Simulation summary

monoclinic InGa2Te2Se in Cm, nanosheet, number of layers: 1 / TASK / computed smallest direct gap: 2.191 eV
tetragonal ordered Cd0.5Hg0.5S in I-42d, V_S[0], supercell of 32 atoms / DD-RSH-CAM / computed largest energy gap near the Fermi level: 2.066 eV / computed energy separation between the highest filled and lowest empty states: 2.066 eV
trigonal Cd3HgSe3Te in P3m1, V_Cd[0] (site 2 of 3), 32-atom supercell, referenced to the pure elements / SOGGA (remark: doubtful: it includes the strain energy of another functional's geometry) / energy of formation: 2.76 eV
tetragonal ScCo4Sb2 in P4_2/mnm / PBEsol / transverse acoustic velocity v_T in polycrystalline form: 2.449 km/s / elastic Debye temperature θ_D: 333.3 K
Ni4Au2Sn7, (001) thin film, film thickness ~8 Å, plane indexed on the ordered lattice, Si replacing the outermost Sn atoms / PBEsol / average nearest-neighbor distance: 2.437 Å / thickness between the outermost atoms: 6.206 Å / separation between a replacement atom and the closest atom in the rest of the thin film: 2.234 Å
(001)-oriented cubic V surface in Pm-3n, thickness t = 6.5 Å / PBEsol / computed bandgap energy: 0.00 eV [measured: bulk V (Im-3m): band gap = 0 eV (a metal, no gap)]
RuTlF6 in R-3m, (11-20) surface, 7.7 Å film / SCAN+rVV10 (remark: doubtful: it includes the strain energy of another functional's geometry) / surface energy σ: 0.15 J/m2
Ta5Ti2C7 in R-3m / PBEsol / B_0: 319 GPa
tetragonal VW4Si3 in I4/mcm / rev-vdW-DF2 (remark: doubtful: it includes the strain energy of another functional's geometry) / E_f: -0.25 eV atom⁻¹
spinel Mg2GeO4, Cu_Ge, 1/8 substitution / r2SCAN+D3(BJ) / net spin magnetization integrated over the cell: 3 Bohr magnetons / max. atomic spin moment m_s: 1.109 Bohr magnetons
(110)-oriented tetragonal Sc2PdAu surface in P4/mmm, thickness t = 7.0 Å / r²SCAN / electronic DOS in a window of about ±0.2 eV centered on the Fermi energy: 0.699 states/eV per atom
tetragonal La9AlSn2 in P4/mmm, Sb_Sn, 1/4 substitution / r²SCAN / electronic DOS in a window of about ±0.4 eV centered on the Fermi energy: 1.158 states/eV per atom
(010)-oriented orthorhombic La2PdCu surface in Amm2, thickness t = 7.9 Å / vdW-DF-cx / electronic DOS in a window of about ±0.2 eV centered on the Fermi energy: 0.917 states/eV per atom
orthorhombic Yb3Co in Pnma / HISS / computed bandgap energy: 0.00 eV
L12 NbRu3 in Pm-3m, (311) surface, 4.6 Å film / PBEsol / vacuum work function: 4.47 eV
NbAu2Zn3 in P4/mmm, (101) surface, 8.3 Å film / SOGGA (remark: doubtful) / electronic DOS in a window of about ±0.2 eV centered on the Fermi energy: 0.519 states/eV per atom